Computed values

RuF* → Ru* + F* on B-precovered Ru(0001) (23.6 B/nm²) (lateral cell area: 1.02 nm²) was studied in RPBE//rev-vdW-DF2 (remark: this method puts whole depositions too far uphill; the surface itself rearranges; the layer rearranges into a lower form than its reference; the layer has a lower arrangement that the search missed; the search may have missed a lower arrangement of the layer), where its reaction energy E_rxn, non-interacting separate adsorbates equals -0.72 eV.
decomposition of adsorbed SiF(CH₃)₃ to adsorbed SiF(CH₃)₂ and adsorbed CH₃ on the Mo(110) surface was studied in RPBE//rev-vdW-DF2 (remark: not checked against measurements), where its reaction energy E_rxn, non-interacting separate adsorbates equals -0.40 eV.
Within r2SCAN+rVV10//rev-vdW-DF2, the reaction BBB* → B2* + B* on Rh(211) (remark: not checked against measurements; the surface itself rearranges; the slab's lower magnetic state isn't used) is found to have a reaction energy E_rxn, non-interacting separate adsorbates of -0.43 eV.
Within HSE06-D3(BJ)//r2SCAN+rVV10, the reaction O-H* + MoCl5 → O-MoCl4* + HCl at a full inhibitor layer of methanesulfonic acid (bound by MeSO3H + OH* → CH3SO3* + H2O; 3.4 per nm²), less one molecule per cell, on amorphous SiO₂ surface with an OH density of 4.1 nm⁻² (slab cell with a surface area of 1.45 nm²) (remark: not checked against measurements; one patch of a glass that a learned potential made; the separated products may be too high; the slab has a lower form) is found to have an overall reaction energy, separated reactants to separated products of 0.14 eV.
Within RPBE//rev-vdW-DF2, the fragmentation of surface-bound Mo(NH₂)(CO)₂ into surface-bound Mo(CO)₂ and NH₂ on the (001) face of beta-Mo₂N terminated by molybdenum and nitrogen (remark: this method puts whole depositions too far uphill; the surface itself rearranges) is found to have a reaction energy E_rxn, non-interacting separate adsorbates of 0.49 eV.